DFT results

According to DFT-HSE06, vanadium substituting for Al in AlN (charge +1, spin 1/2, about Cs symmetry, nucleus: Al with 4 N at 1.88 to 1.92 Å, 3.12 Å from the atom with the most spin) (remark: sensitive to the k-mesh; rough, as it's sensitive to the k-mesh; the isotropic part lacks core polarization) has a principal ²⁷Al hyperfine value (smallest in size) of 0.27 MHz, a principal ²⁷Al hyperfine value (middle in size) of -0.46 MHz and a principal ²⁷Al hyperfine value (largest in size) of 1.37 MHz.